Simulation summary

r2SCAN+rVV10 predicts that the band of the skeletal bend at C bonded to two C and O (mixed with the Cu-O stretch of O bonded to C and Cu; the 3rd highest in wavenumber of 4 such; one mode per cell) at the reacting site after the step Cu(acac)2 → Cu(acac)* + acac* on clean Ru(0001) surface (1.0 nm² cell) (remark: not checked against measurements; the product may have lower forms) has an infrared intensity per cell for polarization perpendicular to the surface of 0.6 km/mol.

r2SCAN+rVV10 predicts that the band of the antisymmetric C-H stretch of CH3 bonded to N (the higher in wavenumber of 2 such; one mode per cell) at the reacting site after the step (O)2Hf(NEtMe)2* + H2O → (O)2Hf(NEtMe)(OH)* + HNEtMe (earlier: Hf(NEtMe)4 binds at O-H and loses NEtMe as HNEtMe, then the grafted group loses NEtMe as HNEtMe to another O-H) on amorphous SiO<sub>2</sub> with a surface OH density of 4.1 nm⁻² (1.5 nm² cell) (remark: not checked against measurements; one small patch, and a learned potential made the glass; the product may have lower forms) has an infrared intensity per cell for polarization perpendicular to the surface of 0.1 km/mol.

r2SCAN+rVV10 predicts that the band of the Si-H stretch of SiH bonded to three Si (one mode per cell) at the reacting site after the step SiH3CH3(g) → SiH2CH3* + H* (at the two atoms of one dimer (bare Si and bare Si)) on adsorbate-free Si(001)-(2x1) (2.4 nm² cell) (remark: not checked against measurements; the product may have lower forms) has an infrared intensity per cell for polarization perpendicular to the surface of 11 km/mol.

PBEsol gives the band of the antisymmetric N-C stretch of CH3 bonded to N (2 modes per cell) at the reacting site before the step N-Hf(NH2)(NMe2)2* + NH3 → N-Hf(NH2)2(NMe2)* + HNMe2 (earlier: Hf(NMe2)4 binds at N-H and loses NMe2 as HNMe2, then NH3 replaces the grafted group's NMe2 with NH2, releasing HNMe2) on β-phase Si<sub>3</sub>N<sub>4</sub> (0001) surface with areal densities of 6.0 NH<sub>2</sub>/nm² and 6.0 NH/nm² (1.5 nm² cell) (remark: not checked against measurements) an infrared intensity per cell for polarization perpendicular to the surface of 12 km/mol.

PBEsol gives the band of the O-H stretch of OH bonded to Ga (one mode per cell) at the reacting site after the step O-H* + SiMe3(NMe2) → O-SiMe3* + HNMe2 on amorphous InGaZnO4 with 6.9 OH per nm² (1.2 nm² cell) (remark: not checked against measurements; one small patch, and a learned potential made the glass; the product may have lower forms; rough, from few k-points) a sum of the two in-plane components of the infrared intensity per cell of 47 km/mol.

rev-vdW-DF2 predicts that the band of the Hf-O stretch of O bonded to two Al and Hf (mixed with the Al-O stretch of O bonded to two Al and Hf; one mode per cell) at the reacting site after the step O-H* + HfBr4 → O-HfBr3* + HBr on surface-hydroxylated α-Al<sub>2</sub>O<sub>3</sub>(0001) with bridge-bonded OH at an areal density of 15.3 nm⁻² (1.4 nm² cell) (remark: not checked against measurements; the product may have lower forms) has an infrared intensity per cell for polarization perpendicular to the surface of 130 km/mol.